## IrAuIn3 (P2)
r²SCAN results
g(EF): 0.33 per eV per atom

## NbPdCu (I4mm)
r²SCAN results
g(EF): 0.75 per eV per atom